Calculated properties

fluorine at the Σ11 [1-10](332) symmetrical tilt grain boundary in body-centered cubic molybdenum, interstitial, 1.07 solute atoms per nm²; r2SCAN; closest F-Mo approach: 2.15 Å; net atomic charge of the F solute from Bader analysis: -0.81 e; GB expansion along the plane normal, referenced to the clean GB: 0.05 Å